DFT results

[rVV10] WOCl4 (I4), +1% biaxial strain in the (001) plane, other dimensions held: energy difference ΔE with respect to the unstrained lattice = 0.453 meV per atom, half-trace of the in-plane stress tensor (compression negative) = 0.295 GPa
[MS-B86bl] SnGaPd (F-43m, cubic): enthalpy of formation = -0.48 eV per atom
[DFT-PBEsol] polar orthorhombic hafnium oxide (Pca2_1, orthorhombic): enthalpy of formation = -3.55 eV per atom; vs expt.: HfO2 (monoclinic, P21/c): formation enthalpy = -3.9547 eV/atom (298 K)
[r2SCAN+SOC] W2Ti2CN3 (Pmm2, orthorhombic): N(E) within ~0.2 eV of EF = 0.258 states/eV per atom
[PBEsol+D3(BJ)] ZnAgRbS2 (C2/c, monoclinic): electron effective mass m* = 0.19 m₀
[mBEEF] InCu2Au3 (P-6m2, hexagonal) (remark: doubtful): N(E) within ~0.2 eV of EF = 0.256 states/eV per atom
[DFT (LDA)] B2 GaCo (remark: without LO-TO splitting): highest Γ-point phonon frequency = 251 cm⁻¹
[DFT-PBEsol] ZnCs2F4 (I4/mmm, tetragonal): electron effective mass m* = 0.45 m₀
[DFT-r2SCAN] MoTa4 (R-3m, rhombohedral), +1.5% uniaxial strain along [11-20]: unit cell dimension a = 4.614 angstrom, c-axis lattice parameter = 14.13 angstrom, crystallographic density Dx = 15.50 g/cm3, ⟨dNN⟩ = 2.761 angstrom, shortest Ta nearest-neighbour distance = 2.739 angstrom, longest Ta–X distance (X = first-shell neighbor) = 3.261 angstrom
[DFT-PBEsol] W2TaHfC4 (Cmmm, orthorhombic): average volume per atom = 10.8 Å3/atom
[DFT-PBEsol] Al3CuRu2 (Cmmm, orthorhombic), at 5 GPa: average volume per atom = 12.7 Å3/atom
[DFT (LDA)] Rh2MgSi (Fm-3m, cubic): N(E) within ~0.2 eV of EF = 0.341 states/eV per atom, ⟨vF⟩ = 4.449 10⁵ m/s
[DFT-PBEsol] AlAgSiS4 (I-4, tetragonal) (remark: without LO-TO splitting): highest Γ-point phonon frequency = 518 cm⁻¹
[HSE03] V2Al3Zn3 (C222) (remark: doubtful): Voigt–Reuss–Hill shear modulus = 68.49 GPa, VRH Young's modulus = 168.7 GPa, highest Γ-point phonon frequency of the simulation cell = 342.2 cm⁻¹, ν_VRH = 0.232, longitudinal acoustic velocity (polycrystalline average) = 6.071 km s⁻¹, speed of sound (shear waves, polycrystal) = 3.588 km s⁻¹
[rev-vdW-DF2] Sc3GaSe4Te2 (C2): average volume per atom = 26.5 Å3/atom
[PET-OMAD-S (machine-learned potential)] Al4N3P (Pm): Voigt–Reuss–Hill shear modulus = 73.25 GPa, VRH Young's modulus = 189.2 GPa, ν_VRH = 0.292, HV (empirical estimate) = 11.06 GPa, longitudinal acoustic velocity (polycrystalline average) = 9.112 km s⁻¹, speed of sound (shear waves, polycrystal) = 4.940 km s⁻¹